V4ReSi3 [I4/mcm] by DFT-r2SCAN -> rise of the highest Raman-active line for 1% of linear compression 22.1 cm⁻¹
Co3Al2Ge2 [R-3m] by DFT-r2SCAN -> rise of the highest Raman-active line for 1% of linear compression 19.2 cm⁻¹
Be2Mn2Al3Ir5Se16 [P2/m] by DFT-r2SCAN -> rise of the highest Raman-active line for 1% of linear compression 27.8 cm⁻¹
TiRhPt6BeSi [I4mm] by DFT-r2SCAN -> rise of the highest Raman-active line for 1% of linear compression 29.3 cm⁻¹